Computed values

DFT (r2SCAN) run on MoTi2Ge (P4/mmm) finished: formation energy from the elements = -0.48 eV atom⁻¹
DFT (r2SCAN) run on Ga2CuRuLa (P4/nmm) finished: absorption cross section per unit volume of a small sphere in water from 400 to 700 nm = 20 μm²/μm³, absorption cross section per unit volume of a small sphere in water from 700 to 1350 nm = 4.9 μm²/μm³
DFT (r2SCAN) run on AuPd6Mn5 (Immm) finished: total DOS at the Fermi energy calculated with SOC = 0.18 per eV per atom
DFT (r2SCAN) run on RhNiCo (Imm2) finished: 450 nm reflectance = 67 %, 550 nm reflectance = 68 %, 633 nm reflectance = 69 %, 650 nm reflectance = 70 %
DFT (r2SCAN) run on Os6Pb4O19 (I23) finished: magnetic moment = 0.00 μB/atom
DFT (r2SCAN) run on Zn3La4Si5 (P-6m2) finished: unscreened plasma frequency = 2.91 eV, root mean square (RMS) electron velocity on the Fermi surface = 3.76 ×10⁵ m/s, ρ·λ = 23.6 ×10⁻¹⁶ Ω m², min. plasma freq. = 1.80 eV, largest intraband plasma frequency = 3.33 eV, ρλ product along the best axis = 18.4 ×10⁻¹⁶ Ω m²
r²SCAN+U shifted to the HSE06 gap run on BaFePuO6 (P-31c) finished: long-wavelength index of refraction = 2.17, electronic part of the relative permittivity (ε_el) = 4.72, RI at 589 nm = 2.33, zero-frequency electronic birefringence Δn(0) = 0.196, refractive-index anisotropy at 589 nm = 0.280, constringence = 6.3
DFT (r2SCAN) run on Pd4CaSb2 (P4_2/mnm) finished: hyperbolic bandwidth = 0.00 eV, avg. Im ε_inter for λ from 800 to 2500 nm = 47
r²SCAN shifted to the HSE06 gap run on FrCm(SeO4)2 (P-3) finished: n_o(589 nm) = 1.65, n (E ∥ c, λ = 589 nm) = 1.67
DFT (r2SCAN) run on NbFeRh2 (P4/mmm) finished: local magnetic moment on Nb = -0.39 μB, local magnetic moment on Fe = 2.92 μB, local magnetic moment on Rh = 0.20 μB
r²SCAN+rVV10 run on PtMgCl6 (C2/m) finished: formation energy from the elements = -1.20 eV atom⁻¹
DFT (r2SCAN) run on AuRhSr4 (P4/mmm) finished: interband contribution to ε_2 at 3 eV = 3.4, interband contribution to ε_2 at 5 eV = 3.9